DFT results

When ordered HgTe₀.₂₅Se₀.₂₅S₀.₅ (I4̄2m) is calculated with r2SCAN+rVV10, the field gradient Vzz (Te) is 4.61 ×10²¹ V/m², the field gradient's asymmetry (Te) is 0.00, the field gradient Vzz (Se) is 7.49 ×10²¹ V/m², the field gradient's asymmetry (Se) is 0.00, the field gradient Vzz (S) is -2.52 ×10²¹ V/m² and the field gradient's asymmetry (S) is 0.00. When Ac$_{2}$MnScO$_{6}$ (P4/mmm, #123) is calculated with r2SCAN+U, the field gradient Vzz (Mn) is -0.60 ×10²¹ V/m², the field gradient's asymmetry (Mn) is 0.00, the quadrupole coupling size (Mn) is 4.79 MHz, the highest NQR line (Mn) is 1.44 MHz, the field gradient Vzz (Sc) is 2.83 ×10²¹ V/m² and the field gradient's asymmetry (Sc) is 0.00. We ran DFT-r2SCAN on BaMgZn$_{2}$Ga (Imm2, #44) and found that its field gradient Vzz (Ba) is 6.84 ×10²¹ V/m², its field gradient's asymmetry (Ba) is 0.02, its quadrupole coupling size (Ba) is 39.1 MHz, its highest NQR line (Ba) is 19.5 MHz, its field gradient Vzz (Mg) is 0.65 ×10²¹ V/m² and its field gradient's asymmetry (Mg) is 0.73. We ran DFT-r2SCAN on Sr$_{4}$Pt$_{3}$Cu (Pmm2, #25) and found that its field gradient Vzz (Cu) is 4.54 ×10²¹ V/m², its field gradient's asymmetry (Cu) is 0.90, its quadrupole coupling size (Cu) is 24.2 MHz and its highest NQR line (Cu) is 13.6 MHz. When Mg$_{5}$In$_{4}$Ga (P4/mmm, #123) is calculated with DFT-r2SCAN, the field gradient Vzz (Ga) is -3.28 ×10²¹ V/m², the field gradient's asymmetry (Ga) is 0.00, the quadrupole coupling size (Ga) is 13.6 MHz and the highest NQR line (Ga) is 6.79 MHz. When Ca2BiTaO6 (Cmc21) is calculated with DFT-r2SCAN, the field gradient Vzz (Ca) is -3.52 ×10²¹ V/m², the field gradient's asymmetry (Ca) is 0.75, the quadrupole coupling size (Ca) is 3.47 MHz, the highest NQR line (Ca) is 0.699 MHz, the field gradient Vzz (Bi) is -25.5 ×10²¹ V/m² and the field gradient's asymmetry (Bi) is 0.39. When CsCuTiSe$_{3}$ (P2$_{1}$/m, #11) is calculated with r2SCAN+rVV10, the field gradient Vzz (Cs) is -9.61 ×10²¹ V/m², the field gradient's asymmetry (Cs) is 0.53, the quadrupole coupling size (Cs) is 0.797 MHz, the highest NQR line (Cs) is 0.166 MHz, the field gradient Vzz (Cu) is 1.54 ×10²¹ V/m² and the field gradient's asymmetry (Cu) is 0.11. When Ni5Ge (Cmme) is calculated with DFT-r2SCAN, the field gradient Vzz (Ge) is 1.13 ×10²¹ V/m², the field gradient's asymmetry (Ge) is 0.44, the quadrupole coupling size (Ge) is 5.38 MHz and the highest NQR line (Ge) is 0.882 MHz. When TiIrPtAl (I-4m2) is calculated with DFT-r2SCAN, the field gradient Vzz (Ti) is -0.73 ×10²¹ V/m², the field gradient's asymmetry (Ti) is 0.00, the quadrupole coupling size (Ti) is 4.37 MHz, the highest NQR line (Ti) is 0.937 MHz, the field gradient Vzz (Al) is 0.62 ×10²¹ V/m² and the field gradient's asymmetry (Al) is 0.00. We ran r2SCAN+rVV10 on Ba$_{2}$InSe$_{4}$ (P2$_{1}$/m, #11) and found that its field gradient Vzz (In) is 11.2 ×10²¹ V/m², its field gradient's asymmetry (In) is 0.35, its quadrupole coupling size (In) is 210 MHz and its highest NQR line (In) is 34.6 MHz. When C12H17NS2 (P21) is calculated with r2SCAN+rVV10, the field gradient Vzz (N) is -10.0 ×10²¹ V/m², the field gradient's asymmetry (N) is 0.31, the quadrupole coupling size (N) is 4.96 MHz and the highest NQR line (N) is 4.10 MHz. When In6SnBi2 (C2/m) is calculated with r2SCAN+rVV10, the field gradient Vzz (Sn) is -13.7 ×10²¹ V/m², the field gradient's asymmetry (Sn) is 0.84, the field gradient Vzz (Bi) is 18.9 ×10²¹ V/m², the field gradient's asymmetry (Bi) is 0.44, the quadrupole coupling size (Bi) is 193 MHz and the highest NQR line (Bi) is 31.7 MHz. We ran DFT-r2SCAN on La$_{2}$Ir$_{4}$SnGe$_{3}$ (P$\bar{4}$m2, #115) and found that its field gradient Vzz (La) is 6.89 ×10²¹ V/m², its field gradient's asymmetry (La) is 0.16, its quadrupole coupling size (La) is 34.3 MHz, its highest NQR line (La) is 7.33 MHz, its field gradient Vzz (Sn) is -12.3 ×10²¹ V/m² and its field gradient's asymmetry (Sn) is 0.00. We ran r2SCAN+U on CaCu$_{3}$MnRu$_{3}$O$_{12}$ (R$\bar{3}$, #148) and found that its field gradient Vzz (Ca) is 0.02 ×10²¹ V/m², its field gradient Vzz (Cu) is -8.34 ×10²¹ V/m², its field gradient's asymmetry (Cu) is 0.28, its quadrupole coupling size (Cu) is 44.4 MHz, its highest NQR line (Cu) is 22.5 MHz and its field gradient Vzz (Mn) is -0.54 ×10²¹ V/m². When RbKTeF$_{6}$ (P3, #143) is calculated with DFT-r2SCAN, the field gradient Vzz (Rb) is 5.53 ×10²¹ V/m², the field gradient's asymmetry (Rb) is 0.00, the quadrupole coupling size (Rb) is 17.8 MHz, the highest NQR line (Rb) is 8.92 MHz, the field gradient Vzz (K) is -2.38 ×10²¹ V/m² and the field gradient's asymmetry (K) is 0.00. When YRuZn (Pnma) is calculated with DFT-r2SCAN, the field gradient Vzz (Y) is 2.61 ×10²¹ V/m², the field gradient's asymmetry (Y) is 0.65, the field gradient Vzz (Ru) is -4.17 ×10²¹ V/m², the field gradient's asymmetry (Ru) is 0.41, the quadrupole coupling size (Ru) is 46.4 MHz and the highest NQR line (Ru) is 13.5 MHz.